When trigonal Al$_2$AsBi (P3m1, trigonal) is calculated with PBE (remark: doubtful), the elastic constant C13 is 23.05 GPa, the elastic constant C33 is 106.2 GPa and the elastic constant C44 is 22.07 GPa. When rhombohedral MgCdC$_2$S$_6$ (R-3, rhombohedral) ((0001) in-plane biaxial strain of +0.5%) is calculated with revTPSS, the hole mass (harmonic mean over directions) is 1.130 m_e. When cubic CoRe$_2$Si (F-43m, cubic) (same cell size and shape as Mn$_2$CoSi) is calculated with RPBE, the calculated band gap is 0.00 eV. We ran PBE on tetragonal LiZn$_4$PBi$_2$ (P4/mmm, tetragonal) (under 4.5 GPa) (remark: doubtful) and found that its density of states within about 0.2 eV of the Fermi level is 0.145 states/eV per atom. When monoclinic ZrHfN$_2$ (C2/m, monoclinic) (+1% uniaxial strain parallel to [100]) is calculated with PBE, the lattice constant a is 10.81 Å, the lattice constant b is 3.217 Å, the lattice constant c is 11.17 Å, the density is 10.34 g/cm³, the mean distance to the nearest neighbour is 2.264 Å and the shortest distance from N to its first shell of neighbours is 2.249 Å. When orthorhombic NiPd$_2$Co$_2$Fe$_5$ (Amm2, orthorhombic) (+1% uniaxial strain parallel to [100]) is calculated with PBEsol, the density of states within about 0.2 eV of the Fermi level is 0.855 states/eV per atom, the spin polarisation near the Fermi level is -64.79 %, the largest spin moment on one atom is 2.788 μB, the energy relative to the unstrained cell is 0.669 meV/atom and the uniaxial stress, positive in tension is 1.652 GPa. When trigonal Cd$_2$MgSeTe$_2$ (P3m1, trigonal) (-2.4% uniaxial deformation along [1-100], cell otherwise fixed) is calculated with PBEsol (remark: doubtful), the shortest distance from Se to its first shell of neighbours is 2.618 Å. We ran PBE+D3(BJ) on trigonal GeHg$_2$SnO$_5$ (P3m1, trigonal) and found that its energy of formation is -0.91 eV/atom. When orthorhombic Al$_4$NiCo$_2$Mn (Pmmm, orthorhombic) (Pmmm ordered phase) is calculated with PBEsol, the density of states within about 0.4 eV of the Fermi level is 0.526 states/eV per atom, the spin polarisation near the Fermi level is -24.32 % and the largest spin moment on one atom is 1.244 μB. We ran MACE-MPA-0 (machine-learned potential) on rhombohedral Nb$_2$Zr$_3$N$_5$ (R-3m, rhombohedral) (under 3 GPa) and found that its volume is 11.6 Å³/atom. When fluorite-type CoSi$_2$ is calculated with vdW-DF-cx, the density of states within about 0.2 eV of the Fermi level is 0.349 states/eV per atom and the mean Fermi velocity is 7.427 10⁵ m/s. We ran r²SCAN+rVV10 on orthorhombic In$_2$Cu$_3$Ni$_3$ (Pmm2, orthorhombic) (remark: doubtful: it includes the strain energy of another functional's geometry) and found that its energy of formation is -0.05 eV/atom.